{"formula": "Na3PO3S", "sg": "No. 161", "xc": "DFT (r2SCAN)", "density [g/cm³]": 2.44, "formation energy with respect to competing phases [meV atom⁻¹]": 56, "atomization energy per atom [eV per atom]": 4.28}
{"formula": "ordered Hf0.5Zr0.5B", "sg": "No. 160", "xc": "DFT (r2SCAN)", "density [g/cm³]": 8.93, "atomization energy per atom [eV per atom]": 6.88, "electronic density of states at the Fermi level N(E_F) [per eV per atom]": 0.29}
{"formula": "In2MgLu", "sg": "No. 139", "xc": "DFT (r2SCAN)", "density [g/cm³]": 7.61, "formation energy with respect to competing phases [meV atom⁻¹]": 106, "atomization energy per atom [eV per atom]": 3.04, "electronic density of states at the Fermi level N(E_F) [per eV per atom]": 0.44}
{"formula": "V2ZrSrO8", "sg": "No. 12", "xc": "r2SCAN+rVV10", "density [g/cm³]": 3.75, "formation energy with respect to competing phases [meV atom⁻¹]": 20, "atomization energy per atom [eV per atom]": 6.46}
{"formula": "CsCl-type CaPd", "sg": "Pm-3m", "xc": "DFT (r2SCAN)", "density [g/cm³]": 5.64, "formation energy with respect to competing phases [meV atom⁻¹]": 9, "electronic density of states at the Fermi level N(E_F) [per eV per atom]": 0.34}
{"formula": "cubic K2SiF6", "sg": "Fm-3m", "measured": "density = 2.665 g/cm³ (hieratite, synthetic)", "xc": "DFT (r2SCAN)", "density [g/cm³]": 2.81, "formation energy with respect to competing phases [meV atom⁻¹]": -72}
{"formula": "BaTl3", "sg": "Pm-3m", "xc": "DFT (r2SCAN)", "density [g/cm³]": 9.44, "formation energy with respect to competing phases [meV atom⁻¹]": 87, "atomization energy per atom [eV per atom]": 2.38, "electronic density of states at the Fermi level N(E_F) [per eV per atom]": 0.78}
{"formula": "Co3LiO4", "sg": "No. 65", "xc": "r2SCAN+U", "density [g/cm³]": 5.54, "formation energy with respect to competing phases [meV atom⁻¹]": 74}
{"formula": "Ru2CaSi2", "sg": "No. 139", "xc": "r2SCAN+rVV10", "density [g/cm³]": 5.93, "formation energy with respect to competing phases [meV atom⁻¹]": -84, "atomization energy per atom [eV per atom]": 5.82, "electronic density of states at the Fermi level N(E_F) [per eV per atom]": 0.28}
{"formula": "GaLi3Rb2O4", "sg": "No. 72", "xc": "DFT (r2SCAN)", "density [g/cm³]": 4.00, "formation energy with respect to competing phases [meV atom⁻¹]": -33, "atomization energy per atom [eV per atom]": 3.98}
{"formula": "CuPdLiAs", "sg": "No. 216", "xc": "DFT (r2SCAN)", "density [g/cm³]": 7.70, "atomization energy per atom [eV per atom]": 3.46, "electronic density of states at the Fermi level N(E_F) [per eV per atom]": 0.317}
{"formula": "Th2CeO4Se2", "sg": "No. 107", "xc": "DFT (r2SCAN)", "density [g/cm³]": 8.79, "formation energy with respect to competing phases [meV atom⁻¹]": 18, "atomization energy per atom [eV per atom]": 7.00}
{"formula": "AgMg2Sr", "sg": "No. 63", "xc": "DFT (PBE)", "density [g/cm³]": 3.71, "formation energy with respect to competing phases [meV atom⁻¹]": -31, "atomization energy per atom [eV per atom]": 2.01, "electronic density of states at the Fermi level N(E_F) [per eV per atom]": 0.58}
{"formula": "YZnPO", "sg": "R-3m", "xc": "DFT (r2SCAN)", "density [g/cm³]": 5.09, "formation energy with respect to competing phases [meV atom⁻¹]": -38}
{"formula": "Be2ZnS3", "sg": "No. 44", "xc": "DFT (r2SCAN)", "density [g/cm³]": 3.11, "formation energy with respect to competing phases [meV atom⁻¹]": 17, "atomization energy per atom [eV per atom]": 4.11}
{"formula": "TcNbTi4", "sg": "No. 12", "xc": "DFT (PBEsol)", "density [g/cm³]": 6.58, "electronic density of states at the Fermi level N(E_F) [per eV per atom]": 1.52}
{"formula": "InK3P2", "sg": "No. 72", "measured": "density = 2.58 g/cm³ (orthorhombic, X-ray density)", "xc": "r2SCAN+rVV10", "density [g/cm³]": 2.64, "formation energy with respect to competing phases [meV atom⁻¹]": -21, "atomization energy per atom [eV per atom]": 2.61}
{"formula": "Cd2PtPd", "sg": "No. 123", "xc": "DFT (r2SCAN)", "density [g/cm³]": 12.88, "formation energy with respect to competing phases [meV atom⁻¹]": -1, "atomization energy per atom [eV per atom]": 3.42, "electronic density of states at the Fermi level N(E_F) [per eV per atom]": 0.22}
{"formula": "CsBaBi", "sg": "P4/nmm", "xc": "r2SCAN+rVV10", "density [g/cm³]": 4.93, "formation energy with respect to competing phases [meV atom⁻¹]": 46, "atomization energy per atom [eV per atom]": 2.74}
{"formula": "SbAsO3", "sg": "No. 15", "xc": "r2SCAN+rVV10", "density [g/cm³]": 4.93, "formation energy with respect to competing phases [meV atom⁻¹]": 35, "atomization energy per atom [eV per atom]": 4.24}
{"formula": "Mo2VP", "sg": "No. 121", "xc": "DFT (r2SCAN)", "density [g/cm³]": 8.15, "formation energy with respect to competing phases [meV atom⁻¹]": 40, "atomization energy per atom [eV per atom]": 5.30, "electronic density of states at the Fermi level N(E_F) [per eV per atom]": 0.56}
{"formula": "K2BaSbH", "sg": "P4/mmm", "xc": "r2SCAN+rVV10", "density [g/cm³]": 3.67, "atomization energy per atom [eV per atom]": 2.57}
{"formula": "sodium trichloride", "sg": "No. 166", "xc": "DFT (r2SCAN)", "density [g/cm³]": 1.86, "formation energy with respect to competing phases [meV atom⁻¹]": 59, "atomization energy per atom [eV per atom]": 2.29}
{"formula": "Sn7Ru3", "sg": "No. 229", "xc": "DFT (r2SCAN)", "density [g/cm³]": 9.08, "formation energy with respect to competing phases [meV atom⁻¹]": -53, "atomization energy per atom [eV per atom]": 4.34, "electronic density of states at the Fermi level N(E_F) [per eV per atom]": 0.42}